Computed values

Within DFT-PBE, Ge1 Ni4 Si3 (No. 6) (biaxial ε∥ = +1.5%, (001) plane) is found to have a mean atomic volume of 13 Å3/atom.